Simulation summary

| compound | space group | case | method | D(E) averaged from about 0.4 eV below to about 0.4 eV above EF [states/eV per atom] |
|---|---|---|---|---|
| tetragonal TiNbMo₂ | P4/mmm | Fe-for-Mo substitution, substituted fraction x = 1/16 | PBEsol | 1.075 |